{"compound": "Si0.5Ge0.5(100)-(2×1) slab with one H adsorbed on each atom of the surface dimers", "system": "reaction MoOCl4 → MoOCl3* + Cl* (opening one of the surface's Si-Ge bonds), 1.22 nm² cell", "method": "rev-vdW-DF2//r2SCAN+rVV10", "remark": "r2SCAN+rVV10 missed its lab check on barriers; a lower path may exist; a spin crossing wasn't calculated; a structure isn't fully relaxed; an electron probably moves on adsorption; its electronic state is in doubt; one random arrangement of the alloy; other bonds change too", "barrier height measured from the adsorbed state [eV]": 0.89}
{"compound": "OH-covered m-HfO2(-111) (terminal hydroxyls: 2.3 nm⁻², bridging hydroxyls: 2.3 nm⁻²)", "system": "tricarbonyl(trimethylenemethane)ruthenium adsorbed, 1.31 nm² cell, gas at 10 Pa", "method": "transition-state theory on HSE06-D3(BJ)//r2SCAN+rVV10", "remark": "not checked against measurements", "log10 of the equilibrium fractional coverage of the molecular (non-dissociated) precursor state at 250 °C, ignoring its reactions": -5.7}
{"compound": "clean (0001) facet of Ru", "system": "bis(hexafluoroacetylacetonato)copper adsorbed on a full inhibitor layer of aniline (bound by aniline → C6H6N* + ½ H2; 1.9 per nm²), 1.57 nm² cell, gas at 10 Pa", "method": "transition-state theory on rev-vdW-DF2//r2SCAN+rVV10", "remark": "not checked against measurements; with estimated vibrations", "log10 of the equilibrium fractional coverage of the molecular (non-dissociated) precursor state at 250 °C, ignoring its reactions": 0.0}
{"compound": "methylated a-SiO2 representing SiOCH, with surface densities of 2.8 nm⁻² for Si-CH3 and 1.4 nm⁻² for OH", "system": "reaction O-H* + Mn(iPr-amd)2 → O-Mn(iPr-amd)* + HiPr-amd (Mn(iPr-amd)2 = bis(N,N'-diisopropylacetamidinato)manganese), 1.45 nm² cell, gas at 10 Pa", "method": "transition-state theory on r2SCAN+rVV10", "remark": "this method missed its lab check on sticking probabilities; an upper limit; no saddle was found; one patch of a glass that a learned potential made; the slab may have a lower form", "lg(r_net / s⁻¹) per site, competing pathways excluded, T = 150 °C": 4.1, "lg(r_net / s⁻¹) per site, competing pathways excluded, T = 250 °C": 4.1, "lg(r_net / s⁻¹) per site, competing pathways excluded, T = 350 °C": 4.0, "lg(r_net / s⁻¹) per site, competing pathways excluded, T = 450 °C": 4.0}